Computed values

Formula; Space group; Case; Theory; Remark; Result
orthorhombic TiTaNbN₃; Imm2; -0.5% uniaxial strain along [010]; DFT-PBE; -; "mean density of states in a window of roughly ±0.2 eV centred on E_F 0.431 states/eV per atom; E(ε) − E(0) 0.613 meV atom⁻¹; uniaxial stress (tension positive) -3.195 GPa"
trigonal MoTaSTe₃; P3m1; -; PBE+D3(BJ); -; mean density of states in a window of roughly ±0.2 eV centred on E_F 0.622 states/eV per atom
tetragonal LiNaO; P4/nmm; -2.4% biaxial strain in the (001) plane; WC; -; "E(ε) − E(0) 4.651 meV atom⁻¹; mean biaxial stress (tension positive) -3.080 GPa"
tin dioxide (SnO₂); -; nanosheet; DFT-r2SCAN; -; valence band maximum below the vacuum level 8.73 eV
tetragonal Cu₂Mn₂AsSb; P4mm; +1.2% uniaxial strain along [001]; MACE-MPA-0 (machine-learned potential); not the ground state; "E(ε) − E(0) 0.532 meV atom⁻¹; uniaxial stress (tension positive) 0.890 GPa"
rhombohedral ScBi₂FeO₆; R3; -1% biaxial strain in the (0001) plane; DFT-PBEsol; -; average volume per atom 12.8 Å³/atom
monoclinic VSnS₄; P2/m; -1.5% biaxial strain in the (100) plane; PBE+D3(BJ); -; average volume per atom 19.2 Å³/atom
orthorhombic nickel germanide (NiGe); Pnma; on the lattice of NiSi; DFT-PBEsol; -; "average nearest-neighbor distance 2.266 Å; mean distance d_avg of the 8 nearest atoms from the Ge site 2.425 Å"